DFT results

compound & space group & system & method & remark & principal ²⁷Al hyperfine coupling of smallest magnitude [MHz] & principal ²⁷Al hyperfine coupling of second-largest magnitude [MHz] & aluminum-27 A-tensor principal value with the largest magnitude [MHz] \\
\hline
sapphire (aluminum oxide) & - & Al-site Sb, charge -3, spin 1/2, about C1 symmetry, nucleus: Al with 6 O at 1.82 to 1.99 Å, 4.65 Å from the atom with the most spin & DFT-HSE06 & this charge is never the stable one; the isotropic part lacks core polarization & 30.2 & 30.3 & 35.0 \\
wurtzite aluminum nitride & - & Al antisite on the N site, charge +1, spin 3/2, about C3v symmetry, nucleus: Al with 3 N at 1.85 to 1.86 Å and 1 Al at 2.37 Å, 2.37 Å from the atom with the most spin, mean of 3 alike & DFT-HSE06 & the isotropic part lacks core polarization & 60.3 & 60.5 & 89.1 \\
cassiterite (tin dioxide) & - & Sn-site Al, charge 0, spin 1/2, about C2v symmetry, nucleus: Al with 6 O at 1.85 to 2.12 Å, part of the defect, 2.12 Å from the atom with the most spin & DFT-HSE06 & the isotropic part lacks core polarization & -9.65 & -12.3 & -12.5 \\
anatase titanium dioxide & - & Ti-site Al, charge 0, spin 1/2, about Cs symmetry, nucleus: Al with 6 O at 1.85 to 1.94 Å, part of the defect, 1.94 Å from the atom with the most spin & DFT-HSE06 & a lower, rearranged state exists; the isotropic part lacks core polarization & -14.8 & -18.1 & -18.3 \\
monoclinic hafnia & P21/c & complex formed by Hf-site Al and H in an interstitial position, charge -1, spin 1/2, about C1 symmetry, nucleus: Al with 6 O at 1.87 to 2.13 Å, part of the defect, 4.24 Å from the atom with the most spin & DFT-HSE06 & this charge is never the stable one; the isotropic part lacks core polarization & 0.39 & 0.45 & 0.76 \\
ordered Hf0.5Zr0.5O2 & Pc & Zr-site Al, polar orthorhombic phase, Hf and Zr in alternate (001) planes, charge +1, spin 1, about C1 symmetry, nucleus: Al with 6 O at 1.90 to 2.03 Å, part of the defect, 1.95 Å from the atom with the most spin & DFT-HSE06 & a lower, rearranged state exists; the isotropic part lacks core polarization & -20.0 & -20.2 & -21.4 \\
diamond (carbon) & - & Al on a lattice site, charge +1, spin 1, about C3v symmetry, nucleus: Al with 4 C at 1.76 to 1.81 Å, part of the defect, 1.81 Å from the atom with the most spin & DFT-HSE06 & probably depends on the cell's size; the isotropic part lacks core polarization & -31.4 & -31.4 & -66.5 \\
silicon-I & - & Al-vacancy complex, charge -1, spin 1, about D3d symmetry, nucleus: Al with 6 Si at 2.74 to 2.76 Å, part of the defect, 2.74 Å from the atom with the most spin & DFT-HSE06 & the ground state is unsure; the isotropic part lacks core polarization & -74.3 & -76.7 & -76.7 \\
α-quartz silica & P3221 & complex formed by Si-site Al and O-site N, charge +1, spin 1/2, about C1 symmetry, nucleus: Al with 3 O at 1.66 to 1.95 Å and 1 N at 1.92 Å, part of the defect, 1.92 Å from the atom with the most spin & DFT-HSE06 & the isotropic part lacks core polarization & -23.9 & -27.1 & -28.8 \\